Computed values

InGaZnO$_4$ [#10], lithium-on-zinc substitution adjacent to an oxygen vacancy defect, Ga and Zn ordered in rows, charge 0, spin 1/2, on the O site with 3 In and 1 Zn at a mean 2.12 Å, about Cs symmetry, nucleus: Li with 4 O at 1.91 to 2.00 Å, part of the defect, 3.93 Å from the atom with the most spin by HSE06 hybrid DFT (remark: this charge is never the stable one) -> principal ⁷Li hyperfine value (smallest in size) -0.38 MHz, principal ⁷Li hyperfine value (middle in size) -0.40 MHz, principal ⁷Li hyperfine value (largest in size) 1.88 MHz